Simulation summary

With hybrid DFT (HSE06), we obtain for the (Nb_Hf–Sr_Hf) defect complex in monoclinic hafnium oxide (P2₁/c, #14) (charge -2, spin 1/2, about C1 symmetry, nucleus: O with 1 Hf at 1.98 Å, 1 Nb at 1.99 Å and 1 Sr at 2.43 Å, 1.99 Å from the atom with the most spin) (remark: the sign means little, as η is near 1) a quadrupole coupling eQVzz/h of ¹⁷O of 2.07 MHz and a field-gradient asymmetry η of 0.97.
Calculations on the (Fe_Ga–Li_Ga) defect complex in β-gallium oxide (charge -2, spin 5/2, on the Ga site with 6 O at a mean 2.00 Å and the Ga site with 6 O at a mean 2.00 Å, about C1 symmetry, nucleus: O with 2 Ga at 1.82 to 1.84 Å and 1 Fe at 1.99 Å, 1.99 Å from the atom with the most spin) with r2SCAN on HSE06 geometries yield a quadrupole coupling eQVzz/h of ¹⁷O of 5.74 MHz and a net spin on the atom (in its Voronoi cell) of 0.105 electrons.
With DD-PBE0 on HSE06 geometries, we obtain for the (Sc_Hf–Hᵢ) defect complex in ordered Hf₀.₅Zr₀.₅O₂ (Pc, #7) (polar orthorhombic phase, Hf and Zr in alternate (001) planes, charge +1, spin 1/2, about C1 symmetry, nucleus: O with 1 Hf at 2.03 Å, 1 Sc at 2.11 Å and 1 Zr at 2.16 Å, 2.65 Å from the atom with the most spin) (remark: the sign means little, as η is near 1) a quadrupole coupling eQVzz/h of ¹⁷O of 1.04 MHz.